Computed values

According to DFT (PBEsol), a (30-31) slab of D019 Ti3In has a work function φ of 4.21 eV.